Simulation summary

[PBE0-D3(BJ)] gas-phase reaction Co(acac)(C4H6) → Co(C4H6) + acac, C4H6: butadiene, acac: acetylacetonato (remark: a ground state's spin is unsure): smallest Co-O interatomic distance to the leaving ligand in the reactant = 1.887 Å, r_max(Co–O), leaving ligand, reactant = 1.982 Å, total Wiberg-Mayer bond index to the leaving ligand = 0.60, net charge on the dissociating ligand in the undissociated reactant from Bader analysis = -0.72 e, De to unrelaxed fragments = 502 kJ/mol